crystal & symmetry & system & functional & result \\
\hline
orthorhombic scandium aluminum nitride (Sc5AlN6) & Pmmm & - & BLYP & calculated smallest direct gap 0.319 eV \\
Cd3ZnTe4 & P3m1 & - & r²SCAN & calculated smallest direct gap 1.178 eV \\
orthorhombic SrAg2SiS4 & I222 & using the BaAg2SiS4 cell parameters & r²SCAN+D3(BJ) & calculated smallest direct gap 1.641 eV \\
cubic niobium cobalt silicide (NbCoSi) & F-43m & - & r²SCAN50 & calculated smallest direct gap 3.905 eV \\
orthorhombic barium calcium oxide (Ba3Ca4O7) & Immm & - & HSE & calculated smallest direct gap 3.776 eV; hole effective mass (harmonic mean over directions) 0.861 m₀ \\
monoclinic lithium aluminum iridium oxide (Li2AlIrO4) & P2/m & - & DSH & calculated smallest direct gap 5.221 eV \\
tetragonal InGa2P2As & I-4m2 & +3.6% (001) biaxial strain & SCAN0 & calculated smallest direct gap 1.794 eV \\
AuGaSe2 & P42/m & +2% biaxial strain in the (110) plane, other dimensions held & HSE & calculated smallest direct gap 3.803 eV \\